r²SCAN gives a germanium atom occupying a phosphorus lattice site in In2Al2PAs3 [P-4m2] (1 of 4 replaced) (remark: doubtful) a net spin moment of the cell of 0.333 μB and a largest spin moment on one atom of 0.084 μB.
PET-OMat-S (machine-learned potential) gives Co6PdPt3Ni6 [Fmm2] a bulk modulus of 177 GPa.
rev-vdW-DF2 predicts that the (11-20) surface of Sc2BiS [R-3m] (3.8 Å film) has a work function of 3.87 eV.
PBEsol predicts that a scandium atom occupying a calcium lattice site (10-fold site) in Ca5Pt2 [P-1] (1 of 20 replaced) has a substitution energy of 0.24 eV.
LDA predicts that andalusite (Al2SiO5) (remark: doubtful: it includes the strain energy of another functional's geometry) has a formation energy of -3.36 eV per atom. When it is measured, the formation enthalpy is -2589.9 kJ/mol (andalusite, 298.15 K).
r²SCAN gives a germanium atom occupying an indium lattice site in Sc3In2Al [P4/mmm] (1 of 8 replaced) a substitution energy of 0.05 eV.
HSE06 gives Pd8Zn2Sb(1 1 0) [C2/m] (11.6 Å thin film) (remark: doubtful: it includes the strain energy of another functional's geometry) a surface energy of 1.40 J/m².
MACE-MPA-0 (machine-learned potential) gives a neutral cobalt-on-titanium antisite in TiMoCo6 [Pmm2] (supercell size: 32 atoms, reference: pure elements) a formation energy of 1.30 eV.
PBEsol gives a gallium atom occupying a cadmium lattice site (site 1 of 3) in Cd3HgZn2S6 [P3m1] (1 of 12 replaced) a substitution energy of 0.62 eV.
vdW-DF gives ScGeNbO6 [P42nm] a computed widest gap near the Fermi level of 2.014 eV and a computed gap between filled and empty levels of 2.014 eV.
r2SCAN+rVV10 predicts that a two-dimensional structure of ScTl5S4 [C2/m] (1 ML) has a computed band gap of 0.70 eV.
r²SCAN predicts that InAlAsSb(1 0 0) [Pmmn] (12.5 Å thin film) has a computed band gap of 0.00 eV.
optPBE-vdW gives SnTe5(1 0 0) [P2/m] (5.5 Å thin film) (remark: doubtful: it includes the strain energy of another functional's geometry) a surface energy of 0.32 J/m².
r²SCAN gives a zirconium atom occupying an iron lattice site in full-Heusler Co2FeSi (1 of 8 replaced) a density of states within about 0.4 eV of the Fermi level of 0.363 states/eV per atom, a spin polarisation near the Fermi level of -1.68 %, a net spin moment of the cell of 43.87 μB and a largest spin moment on one atom of 3.080 μB.
PBEsol gives a germanium atom occupying a gallium lattice site in MoMnGaC [P-3m1] (1 of 8 replaced) a density of states within about 0.4 eV of the Fermi level of 0.515 states/eV per atom, a spin polarisation near the Fermi level of -26.46 %, a net spin moment of the cell of 16.73 μB and a largest spin moment on one atom of 2.005 μB.
r2SCAN+D3(BJ)-ATM gives a neutral palladium-on-antimony antisite (5-fold site) in La2Pd4BiSb3 [P-4m2] (supercell size: 30 atoms, reference: pure elements) a formation energy of 2.23 eV.
SevenNet-l3i5 (machine-learned potential) gives a manganese atom occupying an iridium lattice site (next to 1 Co and 6 La) in La6Ir2CoAu [R3] (1 of 6 replaced) a substitution energy of 2.93 eV.
HSE06 gives a zinc atom occupying a gallium lattice site in Mo3GaSe3 [P63/m] (1 of 4 replaced) a computed gap between filled and empty levels of 0.000 eV.
r²SCAN predicts that a molybdenum atom occupying a zirconium lattice site (3-fold site) in Zr3GeN2 [P63/mmc] (1 of 18 replaced) has a density of states within about 0.4 eV of the Fermi level of 0.344 states/eV per atom.
WC predicts that MgAl2HfO6 [R3] (remark: doubtful: it includes the strain energy of another functional's geometry) has a formation energy of -3.10 eV per atom.
r²SCAN predicts that an iridium atom occupying a platinum lattice site in LaPt2PdSi2 [C2/m] (1 of 8 replaced) has a substitution energy of 0.03 eV.
r²SCAN gives a germanium atom occupying a gallium lattice site in Y2Cu4GaAl3 [P-4m2] (1 of 4 replaced) a lattice constant a of 4.093 Å, a lattice constant c of 10.14 Å, a mean distance from the doped site to its 4 nearest neighbours of 2.454 Å and a change in volume per atom of -0.127 %.
PET-OMat-S (machine-learned potential) predicts that AgAuCuSn [P3m1] has a volume of 20.3 Å³ per atom.
PBEsol gives Sr2TiO3F2(1 0 0) [P4/nmm] (7.5 Å thin film) an electron affinity of 2.42 eV.
r²SCAN gives a sulfur atom occupying a nitrogen lattice site (site 2 of 2) in Ga6N2PAs3 [P1] (1 of 4 replaced) a density of states within about 0.4 eV of the Fermi level of 0.093 states/eV per atom.
GW (G₀W₀@r2SCAN) predicts that Si substituting for Ga (4-fold site) in Ga4VO8 [C2/m] (1 in 8) has a computed widest gap near the Fermi level of 1.918 eV and a computed gap between filled and empty levels of 1.898 eV.
MACE-MPA-0 (machine-learned potential) gives Cr2Mn3Al [P4/mmm] a lowest optical phonon at the zone centre (negative if imaginary) of 121.6 cm⁻¹.
PET-MAD-S 1.6 (machine-learned potential) gives La6Ag5Al [Cmmm] a formation energy of -0.30 eV per atom.
r2SCAN+rVV10 gives a cadmium atom occupying an aluminum lattice site in NiAs-type AlAs [P63/mmc] (1 of 24 replaced) a density of states within about 0.4 eV of the Fermi level of 0.235 states/eV per atom.
HSE06 gives a rhodium atom occupying an aluminum lattice site in RuAl2 [I4/mmm] (1 of 18 replaced) (remark: doubtful: it includes the strain energy of another functional's geometry) a substitution energy of 0.77 eV.
r²SCAN gives a cadmium atom occupying a magnesium lattice site (site 1 of 2) in SrMg2Rh [R3m] (1 of 16 replaced) a density of states within about 0.4 eV of the Fermi level of 0.466 states/eV per atom.
PET-OMAD-S (machine-learned potential) predicts that B substituting for C (site 2 of 6) in Ta3TiV2C6 [P3m1] (1 in 24) has a substitution energy of 0.63 eV.